| Crystal | Space group | Case | Theory | Remark | Result |
|---|---|---|---|---|---|
| CuO8P3 | C2/m | - | SevenNet-0+D3(BJ) (machine-learned potential) | doubtful: it relaxed to a cell whose proportions differ from the given one's by over 8% | average volume per atom 11.7 A^3/atom |
| MnPd6Pt2 | C2/m | - | r²SCAN | not the ground state | average volume per atom 14.9 A^3/atom |
| CHf2Sb (11-20) surface | P63/mmc | 5.1 Å film | GGA-PBEsol | - | specific surface energy 2.05 J/m^2 |
| BCSc2Ta | C2 | - | PET-OMat-S (machine-learned potential) | - | S-wave velocity of the polycrystalline material 3.539 km/s; θ_D^el 467.5 K |